K2CdGeSe3S (space group Cm) by SCAN (remark: doubtful: it includes the strain energy of another functional's geometry) -> energy relative to the composition-weighted average of K<sub>2</sub>CdGeSe<sub>4</sub> and K<sub>2</sub>CdGeS<sub>4</sub> in their I-42m forms 3.555 meV per atom